Computed values

crystal  symmetry  method  polycrystalline longitudinal sound velocity [km s⁻¹]  transverse acoustic velocity vT in polycrystalline form [km s⁻¹]  elastic-constant Debye temperature TD [K]
Sn₃Si₃N₈  Pm  MACE-MPA-0 (machine-learned potential)  6.560  3.291  459.9
intermetallic Ca₂TaNb₃Ru₆  I4mm  GGA-PBEsol  5.182  2.845  368.6
AlGa2B3N6  P31m  PET-OMat-S (machine-learned potential)  9.374  5.241  846.1
Ba₃Sr₃Ir₃AlGa₂  Cm  GGA-PBEsol  2.363  1.068  111.2
LaRhGa4SiGe  P4mm  GGA-PBEsol  4.543  2.243  284.6
AuNiSb (gold nickel antimonide)  F4̄3m  MACE-MPA-0 (machine-learned potential)  3.236  1.094  139.1
half-Heusler HfIrAs  -  PET-OMat-S+D3(BJ) (machine-learned potential)  4.111  1.984  250.1
Fe₃B₄ (iron boride)  Immm  GGA-PBEsol  8.556  4.667  791.8
RbAlSe2  C2/c  GGA-PBEsol  2.661  1.464  154.7
intermetallic CoAgAl₂  Fm3̄m  PET-OMat-S (machine-learned potential)  5.267  2.460  342.4
Mn₂FeAs (manganese iron arsenide)  F4̄3m  PET-OMat-S (machine-learned potential)  5.768  2.934  431.6
Sn₂GeN₄  Imma  GGA-PBEsol  6.812  3.874  557.9
intermetallic Ti₂NbIn  Fm3̄m  PET-OMAD-S (machine-learned potential)  4.691  1.896  246.6
Sr₄PoS₃  Pm3̄m  r²SCAN  4.356  2.588  271.5
AgMnSe2  P-3m1  GGA-PBEsol  3.667  1.390  175.5
intermetallic Ni₃PdAu₃In₂  Cm  GGA-PBEsol  3.940  1.546  211.1